Calculated properties

ωB97M-V//ωB97X-D3(BJ) run on gas-phase release of a singly charged chlorine cation from B(CF3)Cl2⁺ to form B(CF3)Cl (remark: not checked against measurements) finished: dissociation energy at 0 K = 7.11 eV
DFT (r2SCAN) run on cubic gallium arsenide, missing arsenic atom, most favourable atomic arrangement for each defect charge finished: relaxation volume (charge +3, Fermi level at the valence band top) = 25.5 Å³, relaxation volume (charge +3, Fermi level at the conduction band bottom) = 78.7 Å³, slope of the formation energy with tensile biaxial strain in the (001) plane (charge +3, Fermi level at the valence band top) = -132 meV/%, slope of the formation energy with tensile strain under uniaxial stress along [110] (charge +3, Fermi level at the valence band top) = -65 meV/%
scalar-relativistic Hartree-Fock run on isolated neutral Zn–Ba atom pair, pair energy minus the sum of the isolated-atom energies, lowest state found (remark: not checked against measurements) finished: interaction energy (1.3 Å apart) = 54.77 eV, interaction energy (1.4 Å apart) = 38.54 eV, interaction energy (1.5 Å apart) = 27.57 eV, interaction energy (1.6 Å apart) = 20.05 eV, interaction energy (1.8 Å apart) = 11.18 eV, interaction energy (2 Å apart) = 6.669 eV
LAK on r2SCAN geometries run on low-density a-InGaZnO4 (ρ = 4.75 g/cm³), O atom (bonded to 2 In and 1 Ga; 3.92 Å from the defect) at an O vacancy (charge +2; the missing O was bonded to 1 In, 1 Ga and 1 Zn; nearest metals Ga at 2.1 Å, In at 2.5 Å, Zn at 2.5 Å, In at 3.3 Å and Ga at 3.4 Å) (remark: such values missed their lab check; a learned potential made the glass) finished: quadrupole coupling C_Q of ¹⁷O = 4.02 MHz
r2SCAN+rVV10 run on clean (100)-oriented TiN surface, reaction [CH3S]* + MoCl5 → Cl* + [CH3S]MoCl4* at a full inhibitor layer of methanethiol (bound by MeSH → CH3S* + ½ H2; 6.2 per nm²), less one molecule per cell,, in-plane cell area 1.78 nm² (remark: not checked against measurements; in the adsorbed product the ligand only bridges to the surface) finished: reaction energy (from the separated reactants to the adsorbed products) = -2.60 eV
PBEsol on r2SCAN+rVV10 geometries run on a shorted capacitor of tetragonal (P4mm) BaTiO3 (001) between Ni-ended NiAl(001) electrodes, 16 cation planes thick, ending in TiO2 below and BaO above, CsCl-type NiAl strained to fit the film, abrupt single-domain model, polarized toward the top interface, reached by spontaneous reversal from the opposite polarity (remark: not checked against measurements; a band edge is near the Fermi level in r2SCAN+rVV10, so carriers may spill into the film) finished: out-of-plane electric field in the film (negative if it opposes the polarization) = -0.2 MV/cm
DFT (r2SCAN) run on a-In–Ga–Zn–O with cation ratio In:Ga:Zn = 5:1:3, O atom (bonded to 4 In; to 3 In without the defect; 3.73 Å from the defect) at an O vacancy holding one H (charge -1; as H on metal; the missing O was bonded to 3 In and 1 Zn; nearest metals In at 1.9 Å, Zn at 2.3 Å, In at 2.3 Å, In at 2.5 Å and In at 3.7 Å) (remark: such values missed their lab check; a learned potential made the glass; it may ionize in a larger cell; metals trap two of the electrons, and in HSE06 such forms are almost never as stable as charge +1) finished: quadrupole coupling C_Q of ¹⁷O = 1.96 MHz, field-gradient asymmetry η = 0.71
RPBE//rev-vdW-DF2 run on MoO(NH)(OH)* dissociation to MoO2(NH)* and H* on the Mo/N termination of β-Mo2N(001) (remark: this method puts whole depositions too far uphill) finished: reaction energy (each species adsorbed separately) = -0.54 eV